DFT results

| compound | symmetry | functional | total magnetic moment per atom [μB/atom] |
|---|---|---|---|
| manganese platinum fluoride MnPtF<sub>6</sub> | R-3, rhombohedral | r²SCAN+rVV10 | 0.00 |
| rubidium sodium cobalt oxide RbNa<sub>2</sub>CoO<sub>2</sub> | I4/mmm, tetragonal | r²SCAN | 0.00 |
| RuO2 | P42/mnm | GGA-PBEsol | 0.00 |
| iron scandium fluoride Fe<sub>2</sub>ScF<sub>9</sub> | P-3m1, trigonal | r²SCAN+U | 0.00 |